DFT (LDA) predicts that (Lu, Ta) co-doped monoclinic Hf0.5Zr0.5O2 (P21/c) with 6.25% Lu and 6.25% Ta on the cation sites (fully relaxed, single Hf14Zr14Lu2Ta2O64 SQS) (remark: not checked against measurements) has a total energy difference with respect to the polar Pca2_1 polymorph of -41.1 meV per formula unit. CCSD(T)//ωB97X-D3(BJ) predicts that dissociative electron attachment to gas-phase MoOF3 yielding O⁻ and MoF3 (remark: not checked against measurements; some of this molecule's thresholds have a large triples correction) has a thermodynamic energy threshold E_thr at 0 K of 4.67 eV. ωB97M-V//ωB97X-D3(BJ) predicts that the gas-phase dissociative electron attachment e⁻ + AsPhCl2 → AsCl2 + Ph⁻ (remark: not checked against measurements) has a thermodynamic energy threshold E_thr at 0 K of 1.97 eV. CCSD(T)//PBE0-D3(BJ) gives the gas-phase reaction SnMe3(iPr) → SnHMe3 + propene (remark: not checked against measurements) a one-step activation enthalpy at 298 K of 332.2 kJ mol⁻¹.